r²SCAN with semicore states predicts that an O atom (bonded to 2 Ga and 1 Zn at 1.85 to 1.96 Å) in amorphous In-Ga-Zn oxide (In:Ga:Zn = 1:3:2) (defect-free, quenched sample 6) (remark: such values missed their lab check; a learned potential made the glass; the sign means little, as η is near 1) has a ¹⁷O QCC (C_Q) of -4.39 MHz.